Within DFT (r2SCAN), HgAuPd2 (P4/mmm) is found to have a bulk modulus of 147 GPa.
Within DFT (r2SCAN), Sc6V24C25 (P4/m) is found to have a density of 5.25 g/cm³, an energy above competing phases of 23 meV/atom, a cohesive energy of 6.58 eV/atom and a states at Fermi level of 0.37 per eV per atom.
Within DFT (r2SCAN), Mg12Zn3InSe16 (R3m) is found to have a theoretical band gap with spin-orbit coupling of 0.42 eV.
Within DFT (r2SCAN), a dilute Cu solute in ScTa4C5 (I4/m) is found to have a heat of solution of Cu of 2.62 eV, a heat of solution of Cu at saturation of 2.62 eV, a change of volume by one atom of Cu of 8.7 Å³ and an excess of the heat at saturation over that from the element of 0.00 eV.
Within r2SCAN+rVV10, TeS2 (P-3) is found to have a formation energy of 0.05 eV/atom.
Within r2SCAN+rVV10, Sb3AsS6 (Pmc21) is found to have a density of 4.38 g/cm³, an energy above competing phases of 20 meV/atom and a cohesive energy of 3.25 eV/atom.
Within DFT (r2SCAN), VNb5Ge5 (I222) is found to have a bulk modulus of 179 GPa.
tetragonal rutile VO2 was studied in DFT (PBEsol), where its formation energy equals -2.43 eV/atom. Experimentally, it has a formation enthalpy of -713 kJ/mol (tetragonal).
AuNdTe (P4/nmm) was studied in r2SCAN+rVV10, where its density equals 9.50 g/cm³ and its states at Fermi level equals 0.058 per eV per atom.
the Bi3Th5(21-31) surface (P63/mcm) was studied in r2SCAN+rVV10, where its surface energy equals 1.14 J/m2.
TcW5As12 (P-1) was studied in DFT (r2SCAN), where its volume equals 16.9 Å³/atom.
half-Heusler PbAuSc was studied in r2SCANh, where its theoretical least direct gap equals 0.72 eV, its density equals 10.59 g/cm³ and its energy above competing phases equals -63 meV/atom.
AlSc3O6 (R3) was studied in hybrid DFT (HSE06), where its formation energy equals -3.52 eV/atom.
Within hybrid DFT (HSE06), AuSr16Tl15Br32Cl16 (P1) is found to have a theoretical band gap of 4.41 eV.
Within hybrid DFT (HSE06), Nb2Ti6Sr7O24 (R32) is found to have a magnetic moment of 0.00 μB/atom.
Li3NdAs2 (P-3m1) was studied in the Wannier-Mott model (on r2SCAN's masses and permittivity) (remark: by the Wannier-Mott model; 4f levels left out), where its theoretical binding energy of the exciton that the optical gap counts equals 0.01 eV.
Co3YGeB (P6/mmm) was studied in DFT (r2SCAN), where its volume equals 12.4 Å³/atom.
Pd3Au6Sn (Cmmm) was studied in r2SCAN+rVV10, where its formation energy equals -0.20 eV/atom.
Y2Zr3C2N3 (I4/mmm) was studied in DFT (r2SCAN), where its shear modulus equals 157 GPa and its Young's modulus equals 375 GPa.
Within DFT (r2SCAN), La4KAsTe4 (R-3m) is found to have a volume of 35.0 Å³/atom.
AgFeCO6Se (R3) was studied in r2SCAN+U+rVV10, where its magnetic moment equals 0.00 μB/atom.
Hg3Re3Hf5 (P4/nmm) was studied in DFT (r2SCAN), where its theoretical band gap equals 0.00 eV.
The (210) surface of TiGe (Pnma) was studied in DFT (r2SCAN), where its work function equals 4.35 eV.
Cs2Zn2BeTe4 (Ibam) was studied in DFT (r2SCAN), where its formation energy equals -0.83 eV/atom.
Zn3Pd (I4/mmm) was studied in DFT (r2SCAN), where its density equals 9.05 g/cm³, its energy above competing phases equals -11 meV/atom, its cohesive energy equals 2.50 eV/atom and its states at Fermi level equals 0.20 per eV per atom.
Within r2SCAN+U, CrSrO3 (P4/mmm) is found to have a formation energy of -2.63 eV/atom.
YLu3O6 (R-3) was studied in PBE0, where its volume equals 14.3 Å³/atom.
Within DFT (r2SCAN), IrBa3C (Pmmm) is found to have a bulk modulus of 26 GPa.
the Ru7U4Ge6(111) surface (Im-3m) was studied in RPBE (remark: on the Ru side of (111), next to Ru and U), where its barrier to splitting gaseous N2 in RPBE equals 0.96 eV, its transition-state energy for splitting N2 in RPBE equals 0.96 eV and its energy of N2's fragments side by side in RPBE equals -1.46 eV.
LiLu2AgTe4 (P-4) was studied in r2SCAN+rVV10, where its volume equals 28.2 Å³/atom.
Sn3Zn2CdN6 (I-4) was studied in r2SCAN+rVV10, where its bulk modulus equals 149 GPa.
Within r2SCAN+rVV10, the Mo2WTa2O14(010) surface (Pmn21) is found to have a semilocal electron affinity of 6.12 eV and a semilocal ionisation energy of 8.03 eV.